Calculated properties

- BiOCl in P4/ncc, No. 130: r²SCAN ρ 6.56 g/cc, decomposition energy ΔEd (compound minus competing phases) 19 meV/atom, cohesive energy per atom 3.54 eV atom⁻¹; vs lab value: BiOCl (tetragonal, P4/nmm): density 7.72 g/cm³ (298 K)
- NiYSr8 in Cmcm, No. 63: r²SCAN atomic volume 48 Å³/atom